Simulation summary

(0001) face of AlN with three quarters of its outermost aluminum atoms bound to NH2 and the remainder to NH3, Hf atom (bonded to 4 Cl, and to 3 N of the surface) of intact adsorbed HfCl4, surface concentration Γ = 1.00 nm⁻²; r²SCAN+rVV10 (remark: the slab has an unscreened polarization field); shortest bond length Hf-Cl: 2.48 Å; longest bond length Hf-Cl: 2.51 Å; shortest bond length Hf-N (to the surface): 2.29 Å; longest bond length Hf-N (to the surface): 2.44 Å; height above the adsorbate-free surface's top heavy atom: 1.6 Å
TiN(111) slab capped by a complete O plane in place of the next N plane, with one O–H bond per three capping O atoms, Hf atom (in Cl3Hf; bonded to 3 Cl, and to 3 O of the surface) of the adsorbed product of the step O-H* + HfCl4 → O-HfCl3* + HCl, surface concentration Γ = 1.08 nm⁻²; r²SCAN+rVV10 (remark: an idealized termination; the product may have lower forms); shortest bond length Hf-Cl: 2.34 Å; longest bond length Hf-Cl: 2.42 Å; shortest bond length Hf-O (to the surface): 2.18 Å; longest bond length Hf-O (to the surface): 2.24 Å; height above the adsorbate-free surface's top heavy atom: 1.5 Å
clean (100) surface of germanium with p(2×2) ordering of buckled dimers, Hf atom (in Cl3Hf; bonded to 3 Cl, and to 2 Ge of the surface) of the adsorbed product of the step HfCl4 → HfCl3* + Cl*, surface concentration Γ = 0.78 nm⁻²; r²SCAN+rVV10 (remark: the product may have lower forms); shortest bond length Hf-Cl: 2.29 Å; longest bond length Hf-Cl: 2.44 Å; shortest bond length Hf-Ge (to the surface): 2.63 Å; longest bond length Hf-Ge (to the surface): 3.02 Å; height above the adsorbate-free surface's top heavy atom: 1.3 Å
β-Si3N4(0001) (6.0 OH/nm², 6.0 NH/nm²), Hf atom (bonded to 4 Cl, and to O of the surface) of intact adsorbed HfCl4, surface concentration Γ = 0.67 nm⁻²; r²SCAN+rVV10 (remark: the surface is metastable, as it has a lower form; a bond of the surface opens); shortest bond length Hf-Cl: 2.33 Å; longest bond length Hf-Cl: 2.50 Å; bond length Hf-O (to the surface): 1.96 Å; height above the adsorbate-free surface's top heavy atom: 1.9 Å
clean (110) surface of InP, Hf atom (bonded to 4 Cl, and to P of the surface) of intact adsorbed HfCl4, surface concentration Γ = 0.68 nm⁻²; r²SCAN+rVV10; shortest bond length Hf-Cl: 2.34 Å; longest bond length Hf-Cl: 2.50 Å; bond length Hf-P (to the surface): 2.53 Å; height above the adsorbate-free surface's top heavy atom: 1.9 Å
clean wurtzite ZnO(10-10), Hf atom (in Cl2Hf; bonded to 2 Cl, and to 4 O of the surface) of the adsorbed product of the step HfCl3* → HfCl2* + Cl* (earlier: HfCl4 dissociates at its bond to Cl), surface concentration Γ = 0.75 nm⁻²; r²SCAN+rVV10 (remark: the product may have lower forms); shortest bond length Hf-Cl: 2.55 Å; longest bond length Hf-Cl: 2.56 Å; shortest bond length Hf-O (to the surface): 1.93 Å; longest bond length Hf-O (to the surface): 2.67 Å; height above the adsorbate-free surface's top heavy atom: 0.2 Å